Formula, Case, Method, Remark, Result
gallium mononitride (GaN), "Fe incorporated on the Ga sublattice neighboring Be incorporated on the Ga sublattice, charge 0, spin 3, about C1 symmetry, nucleus: Fe with 4 N at 1.96 to 1.98 Å, part of the defect and with the most spin", PBEsol on HSE06 geometries, "transition-metal guests' couplings missed their lab check; a state with opposed spins is lower; not HSE06's ground state; not a gapped ground state in this method; the orbital term is left out, and may be large", isotropic ⁵⁷Fe hyperfine coupling a -9.36 MHz; axial ⁵⁷Fe hyperfine coupling b (A∥ = a + 2b) -0.06 MHz
V_O defect in the vicinity of the interface between Al2O3 and the In-terminated (001) surface of InAs, "1.8 Å into the amorphous Al2O3 from interface 2, the lower cation-terminated (001) face of InAs against Al2O3, at a site bonded to 3 Al", TASK, one site in one model; shallow levels aren't counted; the defect moves or rebonds away from this site; a lower structure may be missing, stable charge across the gap of InAs 2 e